We ran r2SCAN meta-GGA on tetragonal CuCa₂SrBa [P4/mmm, No. 123] and found that its colour CIELAB (L*) is 78, its colour CIELAB (a*) is 0.00, its colour CIELAB (b*) is 0.00 and its colour CIELAB (C*) is 0.00.

We ran r2SCAN meta-GGA on orthorhombic InZnNbTi [Pmmm, No. 47] and found that its absorption of a small sphere in water (400 to 700 nm) is 14 μm²/μm³ and its absorption of a small sphere in water (700 to 1350 nm) is 6.0 μm²/μm³.

We ran r2SCAN+rVV10 on orthorhombic SbSeI [Pnma, No. 62] and found that its electrons per atom (filled shells, Sb 5s) is 1.9, its band centre from the valence band top (filled shells, Sb 5s) is -8.05 eV, its electrons per atom (filled shells, Sb 5p) is 2.5, its electrons per atom (filled shells, Se 4p) is 4.4, its band centre from the valence band top (filled shells, Se 4p) is -2.39 eV and its electrons per atom (filled shells, I 5p) is 5.3.

We ran r2SCAN + SOC on hexagonal W₈Sn₅O₂₂ [P6₃/m, No. 176] and found that its r2SCAN gap with the coupling is 1.64 eV.

We ran r2SCAN meta-GGA on YHf2Co2 [I4/mmm] and found that its interband ε2 (3 eV) is 16 and its interband ε2 (5 eV) is 9.5.

We ran r2SCAN+rVV10 on triclinic Pb₂HgO₆S [P-1, No. 2] and found that its volume is 16.0 Å³/atom.

When rhombohedral AuKRbI [R3m, No. 160] is calculated with r2SCAN+rVV10 shifted to the HSE06 gap, the onset of direct absorption at 1 per μm is 3.43 eV, the theoretical onset above band gap is 0.13 eV, the onset of direct absorption at 10 per μm is 3.48 eV, the direct absorption at 589 nm is 0.00 per μm and the efficiency of an ideal solar cell 0.5 μm thick by direct absorption is 1.5 %.

When tetragonal Pt₃RhY₂Ge₄ [P-4m2, No. 115] is calculated with r2SCAN meta-GGA, the reflectance (450 nm) is 42 %, the reflectance (550 nm) is 50 %, the reflectance (633 nm) is 56 % and the reflectance (650 nm) is 57 %.

We ran r2SCAN + SOC on triclinic C₂₀H₁₆N₄O₄ [P-1, No. 2] and found that its valence spin splitting is 0.00 meV, its valence spin splitting coefficient α is 0.00 eV Å, its conduction spin splitting is 0.00 meV and its conduction spin splitting coefficient α is 0.00 eV Å.

We ran r2SCAN meta-GGA on Sc4SiTeSe2 [P2/m] and found that its bulk modulus is 78 GPa.

When orthorhombic SnTi₂La [Cmcm, No. 63] is calculated with r2SCAN meta-GGA, the mean Bader charge (La) is 1.17 e and the mean Bader charge (Sn) is -1.87 e.

We ran r2SCAN+rVV10 on monoclinic Sc₅SbTe₅ [C2/m, No. 12] and found that its electrons per atom (filled shells, Te 5s) is 1.7, its band centre from the Fermi level (filled shells, Te 5s) is -12.17 eV, its electrons per atom (filled shells, Te 5p) is 4.7 and its band centre from the Fermi level (filled shells, Te 5p) is -3.78 eV.

We ran r2SCAN meta-GGA on K2TiSi6O15 [P21] and found that its electron mass (at 9° from the normal to the bc plane) is 45 m_e.

When monoclinic RhPdTe₄ [P2/m, No. 10] is calculated with r2SCAN+rVV10 (remark: metallic, and in good metals electrons carry most of the heat), the bulk over shear modulus is 2.12, the longitudinal sound speed is 3.47 km/s, the transverse sound speed is 1.87 km/s, the mean sound speed is 2.08 km/s, the Debye temperature is 214 K and the minimum lattice thermal conductivity is 0.48 W/(m K).

We ran r2SCAN meta-GGA on trigonal BaTlIO₆ [P-31c, No. 163] and found that its mean electron mass is 0.50 m_e.

When rhombohedral Sb₄Te₂Se [R-3m, No. 166] is calculated with r2SCAN+rVV10, the colour CIELAB (L*) is 85, the colour CIELAB (a*) is -2, the colour CIELAB (b*) is -2 and the colour CIELAB (C*) is 3.